First-principles data

Task: estimate the r2SCAN+rVV10 result for the etch step *CoCl2 + *Cl → CoCl3(g) (the Co is an adatom, and takes Cl from the terrace) on Co(0001) with 7.1 Cl per nm² on its terrace (0.84 nm² cell).
Answer: interatomic Co-Cl distance in the activated complex (bond made by the reaction) 3.13 Å, Co–Cl separation at the saddle point (shortest of 3 bonds broken in the reaction) 2.25 Å, length of the longest of 3 scissile Co-Cl bonds in the transition-state geometry 2.42 Å and lower limit of the imaginary vibrational frequency at the transition state 51 cm^-1